Computed values

[r²SCAN+rVV10] hydroxylated m-HfO2(-111) (2.3 terminal OH and 2.3 μ-OH per nm²), gain peak (mostly the antisymmetric C-H stretch of CH3 bonded to C) in the infrared difference spectrum (after less before, reacting groups only, field normal to the surface, 20 cm-1 line width) of the step O-H* + ZnEt2 → O-ZnEt* + C2H6, 1.3 nm² cell (remark: not checked against measurements; the product may have lower forms): per-cell gain in infrared absorption intensity, given as that of one equally tall line = 33 km/mol
[transition-state theory on r²SCAN+rVV10] bare TiN(100) slab, reaction [CHO2]* + Ru(EtCp)2 → EtCp* + [CHO2]Ru(EtCp)* (Ru(EtCp)2 = bis(ethylcyclopentadienyl)ruthenium) at a full inhibitor layer of HCOOH (bound by HCOOH → CHO2* + ½ H2; 5.6 per nm²), 1.78 nm² cell, gas at 10 Pa (remark: not checked against measurements; from a constrained structure, not a true saddle; the final products' energy is unknown; with estimated vibrations): lg(r_net / s⁻¹) per site, competing pathways excluded, T = 150 °C = -37.1, lg(r_net / s⁻¹) per site, competing pathways excluded, T = 250 °C = -30.2, lg(r_net / s⁻¹) per site, competing pathways excluded, T = 350 °C = -25.5
[rev-vdW-DF2] decomposition of adsorbed SiH2N(C(CH3)(NCH3))(CH3) to adsorbed SiHN(C(CH3)(NCH3))(CH3) and an adsorbed hydrogen atom on the silicon-terminated (011) surface of IrSi (indexed with b < a < c) (remark: not checked against measurements): ΔE_rxn (species adsorbed separately) = -0.44 eV
[transition-state theory on rev-vdW-DF2//r²SCAN+rVV10] OH-terminated amorphous SiO2 (4.1 OH nm⁻²), reaction O-H* + Ru(EtCp)(dmpd) → O-Ru(EtCp)* + Hdmpd (Ru(EtCp)(dmpd) = (2,4-dimethylpentadienyl)(ethylcyclopentadienyl)ruthenium) at a full inhibitor layer of (dimethylamino)trimethylsilane (bound by SiMe3(NMe2) + H* → SiC3H9* + C2H7N; 2.8 per nm²), 1.45 nm² cell, gas at 10 Pa (remark: not checked against measurements; from a constrained structure, not a true saddle; one patch of a glass that a learned potential made; the slab has a lower form; with estimated vibrations): lg(r_net / s⁻¹) per site, competing pathways excluded, T = 150 °C = -29.4, lg(r_net / s⁻¹) per site, competing pathways excluded, T = 250 °C = -24.1, lg(r_net / s⁻¹) per site, competing pathways excluded, T = 350 °C = -20.5
[LAK] BiAgCa in P6_3/mmc, r2SCAN structure (remark: without dispersion, so weakly bound layers or chains may lie too far apart; its Fermi surface is small, so slight doping could change this greatly): mean Fermi velocity vF = 3.86 ×10⁵ m/s
[ωB97M-V/SMD//B3LYP-D4] first reaction intermediate formed when the OH⁻ ion cleaves the Ge-Si bond of Ge(OH)3-SiH3 (a model cluster for SiGe) in aqueous solution, 3 further explicit waters, etchant at 1 mol/L, associative path; at this point: adduct: Ge-Si Wiberg bond order (bond to the leaving group) = 0.89, net atomic charge of the germanium centre from intrinsic atomic orbitals = 1.31 e, IAO charge on the leaving Si = 0.35 e
[transition-state theory on optB88-vdW//r²SCAN+rVV10] Mo (110), bare, reaction [C4H9O3P]H* + MoOCl4 → [C4H9O3P]MoOCl3* + HCl at a full inhibitor layer of butylphosphonic acid (bound by BuPO3H2 → PC4H10O3* + ½ H2; 5.9 per nm²), 1.54 nm² cell, gas at 10 Pa (remark: not checked against measurements; each molecule is taken to wait as the bound ion; from a constrained structure, not a true saddle; its electronic state is in doubt; with estimated vibrations): log10 of the reaction probability per surface collision at 400 °C = -29.7
[CCSD(T)//PBE0-D3(BJ)] gas-phase reaction Al(CH3CH(CH2)CH3)2(CH3O) → Al(CH3CH(CH2)CH3)(CH3O) + CH3CH(CH2)CH3 (remark: not checked against measurements): heat of reaction, ΔH, at 298 K = 327.0 kJ mol⁻¹
[rev-vdW-DF2 with spin-orbit coupling] bilayer of α-In2Se3-type Ga2S3 (fourfold side down) in AbBcA BaAcB stacking, sites lettered from the bottom, anions in capitals (remark: not checked against measurements): valence-band maximum (VBM) aligned to the vacuum above the slab (at a fraction 0.31 of the Γ→M line) = -6.959 eV, VBM weight on layer 1 from the bottom = 0.00 %, VBM weight on layer 2 from the bottom = 100 %, CBM at Γ vs. vacuum (top surface) = -6.611 eV, share of the CBM partial charge density in layer 1 from the bottom = 96 %, share of the CBM partial charge density in layer 2 from the bottom = 4 %
[ωB97M-V//ωB97X-D3(BJ)] gaseous YH(OMe)2, name: hydridodimethoxoyttrium (remark: not checked against measurements): vertical IP = 9.04 eV, adiabatic ionisation potential (AIP) for forming the rearranged cation = 7.41 eV, VEA = 0.15 eV, AEA = 0.41 eV, vertical detachment energy of the anion = 0.57 eV
[r²SCAN] non-crystalline In–Ga–Zn oxide with [In]:[Ga]:[Zn] = 1:2:1, Ga atom (bonded to 4 O; 3.19 Å from the defect) at an O vacancy (charge 0; the missing O was bonded to 1 In, 2 Ga and 1 Zn; nearest metals Ga at 1.6 Å, In at 1.6 Å, Zn at 1.9 Å, Ga at 3.2 Å and Ga at 3.2 Å) (remark: not checked against measurements; a learned potential made the glass; includes a lasting rearrangement of the glass; with the core hole its sign may differ): ΔEB(Ga 1s, initial state) with respect to the pristine-film Ga average = 0.03 eV, initial-state gallium 1s core-electron binding energy minus that of the same atom without the defect = 0.23 eV
[r²SCAN] amorphous InGaZnO4 cooled from the melt at 270 K/ps, Zn atom (bonded to 4 O; 3.83 Å from the defect) at an O vacancy holding one H (charge +1; as H on metal; the missing O was bonded to 2 In and 2 Ga; nearest metals Ga at 1.8 Å, In at 2.1 Å, Ga at 2.3 Å, In at 2.5 Å and In at 3.6 Å) (remark: such values missed their lab check; a learned potential made the glass): ⁶⁷Zn NMR quadrupolar coupling parameter C_Q = 17.3 MHz, ηQ = 0.88